Computed values

compound & system & method & remark & result \\
\hline
amorphous-phase Na$_{2}$Si$_{2}$O$_{5}$ & one N2 molecule, at one cell's bottleneck, in a ring of 2 Na, 3 Si and 5 O atoms, centred 1.27 Å from the nearest atom of the undisturbed glass, closest contact N to Na 2.46 Å & transition-state theory on r2SCAN+rVV10 & not checked against measurements; a learned potential made the glass; bonds of the glass change; a lower path may be missing; uncertain by an order of magnitude or more; a real film may be far more permeable & log10 of the permeability in mol/(m s Pa) (that cell's, dilute gas, 25 °C) -40.4; log10 of the permeability in mol/(m s Pa) (that cell's, dilute gas, 200 °C) -31.0; log10 of the permeability in mol/(m s Pa) (that cell's, dilute gas, 400 °C) -26.1 \\
amorphous-phase Nb$_{2}$O$_{5}$ & one N2 molecule, at one cell's bottleneck, in a ring of 6 Nb and 6 O atoms, centred 2.14 Å from the nearest atom of the undisturbed glass, closest contact N to O 2.55 Å & transition-state theory on r2SCAN+rVV10 & not checked against measurements; a learned potential made the glass; bonds of the glass change; uncertain by an order of magnitude or more; a real film may be far more permeable & log10 of the permeability in mol/(m s Pa) (that cell's, dilute gas, 25 °C) -28.4; log10 of the permeability in mol/(m s Pa) (that cell's, dilute gas, 200 °C) -23.5; log10 of the permeability in mol/(m s Pa) (that cell's, dilute gas, 400 °C) -20.9 \\
amorphous-phase LaAlO$_{3}$ & one He atom & transition-state theory on r2SCAN+rVV10 & not checked against measurements; a learned potential made the glass; uncertain by an order of magnitude or more; a real film may be far more permeable; in some cells the top is approximate, as no saddle converged & log10 of the permeability in mol/(m s Pa) (dilute gas, 25 °C, median over 5 cells) -34.2; log10 of the permeability in mol/(m s Pa) (dilute gas, 200 °C, median over 5 cells) -26.5; log10 of the permeability in mol/(m s Pa) (dilute gas, 400 °C, median over 5 cells) -22.6 \\